Computed values

At the r²SCAN+rVV10 level, ordered ZnS₀.₄Se₀.₂Te₀.₄ (space group #8) shows a theoretical smallest direct gap of 1.553 eV. At the LDA level, luzonite-type In₀.₂₅Ga₀.₇₅P (space group #215) shows a theoretical smallest direct gap of 1.096 eV. At the DSH+SOC level, thortveitite-type Sc₂Ge₂O₇ (-0.75% equibiaxial strain in (100)) shows a theoretical smallest direct gap of 8.026 eV. At the HSE06 level, BeAl₂Te₃Se (space group #1) (+3% uniaxial deformation along [100]) shows a theoretical smallest direct gap of 2.451 eV. According to LDA, NaTlAg₂Te₂ (space group #164) (lattice fixed to that of NaTlAu₂Te₂) (remark: doubtful: the gap is so narrow that the bands may be crossed or inverted) has a theoretical smallest direct gap of 0.114 eV. At the GW (G₀W₀@PBE) level, CaLa₂TiO₆ (space group #148) shows a theoretical smallest direct gap of 5.500 eV. According to WC, AlInWO6 (space group P312) (-1% biaxial strain in the (10-10) plane) has a theoretical smallest direct gap of 2.571 eV. According to DD-RSH-CAM, ordered ZnGe₀.₅Si₀.₅N₂ (space group #82) (-3% equibiaxial strain in (001)) has a theoretical smallest direct gap of 4.843 eV.